Simulation summary

HSE06 hybrid DFT run on low quartz (SiO2), interstitial K neighboring a Mg substitutional on Si, charge 0, spin 1/2, about C1 symmetry, nucleus: O with 2 Si at 1.64 to 1.66 Å and 1 K at 2.77 Å, 5.01 Å from the atom with the most spin (remark: HSE06, which gave the structure, may spread the hole too far) finished: isotropic ¹⁷O hyperfine constant A_iso = -7.21 MHz, anisotropic ¹⁷O hyperfine coupling constant b (A∥ = a + 2b) = -1.76 MHz, e²qQ/h for ¹⁷O = -5.68 MHz, ηQ = 0.33, Voronoi spin population of the atom = 0.009 electrons, atomic s spin population ρs (PAW sphere) = 0.001 electrons
HSE06 hybrid DFT run on sapphire (Al2O3), interstitial Cu neighboring a Ga substitutional on Al, charge +2, spin 1/2, about C1 symmetry, nucleus: O with 4 Al at 1.89 to 2.10 Å and 1 Cu at 2.00 Å, 2.0 Å from the atom with the most spin finished: isotropic ¹⁷O hyperfine constant A_iso = -17.1 MHz, anisotropic ¹⁷O hyperfine coupling constant b (A∥ = a + 2b) = -8.51 MHz, e²qQ/h for ¹⁷O = 1.92 MHz, ηQ = 0.27, Voronoi spin population of the atom = 0.040 electrons, atomic s spin population ρs (PAW sphere) = 0.002 electrons
PBEsol on HSE06 geometries run on m-ZrO2, N substitutional on O neighboring a Ge substitutional on Zr, charge 0, spin 1/2, on the O site with 3 Zr at a mean 2.09 Å, about C1 symmetry, nucleus: O with 3 Zr at 2.05 to 2.17 Å, 2.81 Å from the atom with the most spin (remark: this charge is never the stable one) finished: isotropic ¹⁷O hyperfine constant A_iso = -9.34 MHz, anisotropic ¹⁷O hyperfine coupling constant b (A∥ = a + 2b) = -6.89 MHz, e²qQ/h for ¹⁷O = 0.66 MHz, Voronoi spin population of the atom = 0.043 electrons
r2SCAN on HSE06 geometries run on m-HfO2, Ir substitutional on Hf, charge +2, spin 3/2, about C1 symmetry, nucleus: O with 1 Ir at 1.95 Å and 3 Hf at 2.28 to 2.57 Å, 1.95 Å from the atom with the most spin (remark: the ground state is unsure; in a test radical the isotropic part was over 25% off the all-electron value) finished: isotropic ¹⁷O hyperfine constant A_iso = -10.5 MHz, anisotropic ¹⁷O hyperfine coupling constant b (A∥ = a + 2b) = 6.22 MHz